formula, symmetry, case, theory, result
NaNiCo3O8, C2/m, -, r2SCAN+U shifted to the HSE06 gap, refractive index n for 589 nm light polarised normal to (001) 2.20; index of refraction along b at a wavelength of 589 nm 2.95; index of refraction along a at a wavelength of 589 nm 2.98
Y2CoCdC, P4/mmm, -, DFT-r2SCAN, "plasma energy ħω_p 2.96 eV; root-mean-square Fermi velocity 3.59 ×10⁵ m/s; product of electrical resistivity ρ and carrier mean free path λ 21.5 ×10⁻¹⁶ Ω m²; ħω_p,min 2.73 eV; highest plasma frequency ωp in any direction 3.06 eV; product of resistivity and electron mean free path along the most favourable axis 20.5 ×10⁻¹⁶ Ω m²"
Pd7ZnSb2As2, I4/mmm, -, DFT-r2SCAN, interband contribution to ε2 at 0.5 eV 69; interband contribution to ε2 at 0.75 eV 60; interband contribution to ε2 at 1 eV 51; interband contribution to ε2 at 1.25 eV 40; interband contribution to ε2 at 1.5 eV 29; interband contribution to ε2 at 2 eV 20
Sr3MgIn3, C2/m, -, DFT-r2SCAN, formation energy per atom -0.5 eV/atom
SrCa2Zn2, Cmmm, -, DFT-r2SCAN, N(EF) 0.78 per eV per atom
Rb3AsO3S, P21/m, -, DFT-r2SCAN, electron band mass 0.45 m₀
Ga2Sn2Se5, Pna21, -, r2SCAN+rVV10, dNN(Ga–Se) 2.37 Å; dNN(Sn–Se) 2.76 Å
Hf2NbIr, P4/mmm, -, DFT-r2SCAN, (ρλ)_max (worst transport axis) 19.6 ×10⁻¹⁶ Ω m²
Ca5Sb3, P63/mcm, -, r2SCAN+rVV10, n(Sb 5s) per atom summed over filled states 1.8; occupied Sb 5s band center relative to the Fermi level -9.63 eV; n(Sb 5p) per atom summed over filled states 4.9; occupied Sb 5p band center relative to the Fermi level -2.77 eV
Zn2Si2SbAs3, C2, -, DFT-r2SCAN, ⟨q_Bader⟩(Zn) 0.53 e; ⟨q_Bader⟩(Si) 0.96 e; ⟨q_Bader⟩(Sb) -0.28 e; ⟨q_Bader⟩(As) -0.89 e
KPbPS4, Pnma, -, r2SCAN+rVV10, stiffness matrix element C11 38.6 GPa; stiffness matrix element C12 12.7 GPa; stiffness matrix element C13 20.6 GPa; stiffness matrix element C22 56.0 GPa; stiffness matrix element C23 12.6 GPa; stiffness matrix element C33 30.1 GPa
Ag4Bi3GeTe8, R-3m, -, r2SCAN+rVV10, N(EF) 0.24 per eV per atom
La6MnSb15, Imm2, 121Sb Mössbauer spectrum, r2SCAN+rVV10, average Mössbauer isomer shift (IS) referenced to InSb -0.89 mm/s
MnAl2I2Br6, C2/m, -, r2SCAN+U+rVV10, mh at 11° to [100] 4.2 m₀; mh* (∥ b) 7.2 m₀; effective hole mass along a direction tilted 11° from the normal to the a–b plane 7.8 m₀
SrFeOsO6, P312, -, r2SCAN+U, "plasma energy ħω_p 0.48 eV; root-mean-square Fermi velocity 0.76 ×10⁵ m/s; product of electrical resistivity ρ and carrier mean free path λ 174 ×10⁻¹⁶ Ω m²; ħω_p,min 0.46 eV; highest plasma frequency ωp in any direction 0.51 eV; product of resistivity and electron mean free path along the most favourable axis 152 ×10⁻¹⁶ Ω m²"
Y3Hf3CoTe2, P-62m, -, DFT-r2SCAN, interband contribution to ε2 at 0.5 eV 32; interband contribution to ε2 at 0.75 eV 26; interband contribution to ε2 at 1 eV 30; interband contribution to ε2 at 1.25 eV 29; interband contribution to ε2 at 1.5 eV 18; interband contribution to ε2 at 2 eV 15
YPTeSe3, P-1, -, r2SCAN+rVV10, hole mass 3° off the (010) normal 0.25 m₀; m*h (∥ [101]) 1.3 m₀; effective mass of holes at an angle of 4° to [10−1] 2.1 m₀
La2ScIr4Ge3, P-4m2, -, DFT-r2SCAN, interband contribution to ε2 at 3 eV 16; interband contribution to ε2 at 5 eV 11
RbTlMgF6, Imma, -, DFT-r2SCAN, rubidium electric field gradient (Vzz) -1.79 ×10²¹ V/m²; EFG asymmetry parameter η at the Rb site 0.91; magnitude of e²qQ/h at the Rb site 5.79 MHz; highest nuclear quadrupole resonance frequency of rubidium 3.27 MHz; thallium electric field gradient (Vzz) -16.0 ×10²¹ V/m²; EFG asymmetry parameter η at the Tl site 0.41
FeAl2, Fd-3m, -, DFT-r2SCAN, "volume dependence of the magnetic moment, ∂ln m/∂ln V 2.04; modulus of hydrostatic compression 115 GPa"
Sc4RhCu2In, R-3m, -, DFT-r2SCAN, mean Bader basin volume V_Bader of Sc 11.6 Å^3; mean Bader basin volume V_Bader of Rh 28.5 Å^3; mean Bader basin volume V_Bader of Cu 21.5 Å^3; mean Bader basin volume V_Bader of In 28.3 Å^3
TlCrGeS3, P21/m, -, DFT-r2SCAN, me* along c 0.43 m₀; effective electron mass in the b direction 0.54 m₀; me* (⊥ bc) 2.1 m₀
Ca3MgCu, P21/m, -, DFT-r2SCAN, σ_abs/V for a small spherical nanoparticle in water at λ = 400–700 nm 62 μm²/μm³; σ_abs/V for a small spherical nanoparticle in water at λ = 700–1350 nm 3.9 μm²/μm³
Ba2Zn4InGa3, P-4m2, -, DFT-r2SCAN, L* value 78; colour parameter a* 1; color parameter b* -1; metric chroma C*ab 2